Simulation summary

Compound; Space group; Case; Method; Remark; Calculated band gap Eg [eV]; experiment
HfZrTi2O8; P422, tetragonal; uniaxially strained by -1.5% along [110]; HSE06; -; 4.59; -
Ag5InPO6; P312, trigonal; at the lattice parameters of Ag5InAsO6; LAK; -; 0.00; -
RuTiSn; P63mc, hexagonal; at the lattice parameters of CuTiSn; PBEsol; -; 0.00; -
RuRhCo2; P3m1, trigonal; biaxial ε∥ = +1.5%, (0001) plane; PBE; -; 0.00; -
Hf3Zr3N4O6; Cm; -; r2SCAN; -; 3.16; -
GeZnSSe; P-6m2, hexagonal; -; rev-vdW-DF2; doubtful: the gap is so narrow that the bands may be crossed or inverted; 0.07; -
rock-salt KBr; Fm-3m; -; GW (G0W0@PBEsol); -; 6.97; band gap = 7.5 eV (rock-salt, approximate)
GeSn2N4; Pm; -; HSE06@PBE; -; 1.42; -